Computed values

RPBE//rev-vdW-DF2 predicts that nickelphosphide (Ni3P) (remark: not checked against measurements) has a harmonic free energy of formation at 200 °C (from solid Ni and black phosphorus) of -0.432 eV/atom, a harmonic free energy of formation at 300 °C (from solid Ni and black phosphorus) of -0.433 eV/atom and a harmonic free energy of formation at 400 °C (from solid Ni and black phosphorus) of -0.434 eV/atom. RPBE//rev-vdW-DF2 predicts that MoZn6 intermetallic in #225 (remark: not checked against measurements) has a harmonic free energy of formation at 200 °C of -0.013 eV/atom, a harmonic free energy of formation at 300 °C of -0.009 eV/atom and a harmonic free energy of formation at 400 °C of -0.004 eV/atom. r²SCAN+rVV10//rev-vdW-DF2 gives rock-salt HfN (remark: not checked against measurements) a harmonic free energy of formation at 200 °C (from solid Hf and N2 gas at 1 bar) of -1.744 eV/atom, a harmonic free energy of formation at 300 °C (from solid Hf and N2 gas at 1 bar) of -1.696 eV/atom and a harmonic free energy of formation at 400 °C (from solid Hf and N2 gas at 1 bar) of -1.650 eV/atom. rev-vdW-DF2 gives hP12-WB2 (remark: not checked against measurements) a harmonic free energy of formation at 200 °C of -0.345 eV/atom, a harmonic free energy of formation at 300 °C of -0.345 eV/atom and a harmonic free energy of formation at 400 °C of -0.346 eV/atom. r²SCAN+rVV10//rev-vdW-DF2 predicts that tetragonal Zn3P2 (remark: not checked against measurements) has a harmonic free energy of formation at 200 °C (from solid Zn and black phosphorus) of -0.272 eV/atom, a harmonic free energy of formation at 300 °C (from solid Zn and black phosphorus) of -0.274 eV/atom and a harmonic free energy of formation at 400 °C (from solid Zn and black phosphorus) of -0.277 eV/atom. r²SCAN+rVV10//rev-vdW-DF2 predicts that the palladium boride Pd5B2 in #15 (remark: not checked against measurements; counts from a falsely ferromagnetic state of an element) has a harmonic free energy of formation at 200 °C of -0.293 eV/atom, a harmonic free energy of formation at 300 °C of -0.296 eV/atom and a harmonic free energy of formation at 400 °C of -0.300 eV/atom.